Computed values

rhombohedral Hf2V2C3N (space group R-3m) was studied in PET-MAD-S 1.6 (machine-learned potential), where its Hill shear modulus equals 178.5 GPa, its Young's modulus E in the Hill approximation equals 426.9 GPa, its elastic constant C11 equals 463.9 GPa, its elastic constant C12 equals 134.3 GPa, its elastic constant C13 equals 108.1 GPa and its elastic constant C33 equals 478.0 GPa.
orthorhombic MnSnPb (space group Ima2) was studied in PET-OMat-S (machine-learned potential), where its Hill shear modulus equals 37.10 GPa, its Young's modulus E in the Hill approximation equals 93.49 GPa, its Hill-averaged Poisson ratio equals 0.260, its longitudinal sound speed in the polycrystalline material equals 3.417 km/s, its vt (polycrystal) equals 1.946 km/s and its Debye temperature from elastic constants equals 231.5 K.